Simulation summary

β-yttrium pyrosilicate, Au_{Si}, sublattice concentration 1/6 | r2SCAN-L | net spin magnetic moment per cell: 1 μ_B | highest spin moment of any atom: 0.440 μ_B
BaNiO3 in P63mc, Be substituting for O, 4.17% Be | DFT-r2SCAN (remark: doubtful: the cell isn't fully relaxed) | net spin magnetic moment per cell: 4 μ_B | highest spin moment of any atom: 0.808 μ_B
Bi2Sb2S3Te3, Pb_{Bi} in a sheet, sublattice concentration 1/4 | DFT-PBEsol (remark: doubtful) | net spin magnetic moment per cell: 0.257 μ_B | highest spin moment of any atom: 0.031 μ_B
In4GaAl2N7 in Cm, V_{In}^× (site 4 of 4), 28 atoms/cell | AM05 | net spin magnetic moment per cell: 3 μ_B | highest spin moment of any atom: 0.522 μ_B
Sc3GaAl2N6 in P-3m1, V_{Sc}^× (site 1 of 2), 48 atoms/cell | N12 (remark: doubtful: the moment doesn't fit the electron count, so bands are partly filled on this k-mesh) | net spin magnetic moment per cell: 2.456 μ_B | highest spin moment of any atom: 0.325 μ_B
InGaO3 II, Re_{Ga}, doped with 12.5% rhenium | DFT-PBEsol (remark: doubtful: the moment doesn't fit the electron count, so bands are partly filled on this k-mesh) | net spin magnetic moment per cell: 3.434 μ_B | highest spin moment of any atom: 2.509 μ_B
Si2CN4 in Pc, Mg_{Si}, sublattice concentration 1/8 | WC | net spin magnetic moment per cell: 2 μ_B | highest spin moment of any atom: 0.287 μ_B
silica in Pnnm, N_{O} (site 1 of 3), doped with 6.25% nitrogen | r2SCAN+D4 | net spin magnetic moment per cell: 1 μ_B | highest spin moment of any atom: 0.612 μ_B
Al4PAsSb2 in P3m1, Ti_{Al} (next to 1 As and 3 Sb), sublattice concentration 1/36 | DFT-r2SCAN | net spin magnetic moment per cell: 1 μ_B | highest spin moment of any atom: 0.871 μ_B
zinc metasilicate in Ibam, Mo_{Si}, sublattice concentration 1/8 | WC | net spin magnetic moment per cell: 2 μ_B | highest spin moment of any atom: 1.453 μ_B
3C-SiC in F-43m, V substituting for Si, 12.5% V | TM | net spin magnetic moment per cell: 1 μ_B | highest spin moment of any atom: 0.915 μ_B
Ga2Al2PAs3 in Cm, V_{Ga}^× (site 3 of 3), 32 atoms/cell | DFT-PBEsol (remark: doubtful) | net spin magnetic moment per cell: 0.152 μ_B | highest spin moment of any atom: 0.081 μ_B
akimotoite (magnesium metasilicate), Ag_{Si}, sublattice concentration 1/8 | DFT-PBEsol | net spin magnetic moment per cell: 1 μ_B | highest spin moment of any atom: 0.347 μ_B
CrHfCN in Cm, Mn substituting for Cr, 1 in 8 | r2SCAN+rVV10 (remark: doubtful) | net spin magnetic moment per cell: 0.477 μ_B | highest spin moment of any atom: 3.103 μ_B
Ag2In2SeTe3 in C2, Bi_{Te} (site 1 of 2), sublattice concentration 1/12 | DFT-PBEsol (remark: doubtful: the moment doesn't fit the electron count, so bands are partly filled on this k-mesh) | net spin magnetic moment per cell: 0.894 μ_B | highest spin moment of any atom: 0.203 μ_B
Co4B6O13 in I-43m, V_{B}^×, 46 atoms/cell | DFT-PBEsol (remark: not the ground state) | net spin magnetic moment per cell: 27 μ_B | highest spin moment of any atom: 2.581 μ_B
Cd4MnS5 in I-4, P substituting for S (next to 3 Cd and 1 Mn), 1 in 15 | r2SCAN+rVV10 | net spin magnetic moment per cell: 14 μ_B | highest spin moment of any atom: 4.342 μ_B
SnWO5 in C2, Bi_{Sn}, sublattice concentration 1/4 | rSCAN | net spin magnetic moment per cell: 0.909 μ_B | highest spin moment of any atom: 0.220 μ_B
PdSnSe3 in C2/m, neutral Pd vacancy, 30-atom cell | r2SCAN+rVV10 | net spin magnetic moment per cell: 2 μ_B | highest spin moment of any atom: 0.286 μ_B
MnIn2S2Se2 in C2, neutral Mn-on-In antisite (site 1 of 2), 35-atom cell | DFT-PBEsol | net spin magnetic moment per cell: 29 μ_B | highest spin moment of any atom: 4.097 μ_B
MgTl2SiSe4 in I-42m, Bi_{Se}, sublattice concentration 1/16 | DFT-r2SCAN | net spin magnetic moment per cell: 1 μ_B | highest spin moment of any atom: 0.294 μ_B
CsRbC2 in Pnma, V_{Cs}^×, 32 atoms/cell | TASK | net spin magnetic moment per cell: 1 μ_B | highest spin moment of any atom: 0.059 μ_B
Cu2HgSnTe4 in I-42m, Mo_{Hg}, sublattice concentration 1/4 | DFT-r2SCAN (remark: doubtful: the moment doesn't fit the electron count, so bands are partly filled on this k-mesh) | net spin magnetic moment per cell: 1.556 μ_B | highest spin moment of any atom: 1.113 μ_B
high-temperature hexagonal barium aluminate, Zr_{Al}, sublattice concentration 1/12 | DFT-PBEsol | net spin magnetic moment per cell: 1 μ_B | highest spin moment of any atom: 0.053 μ_B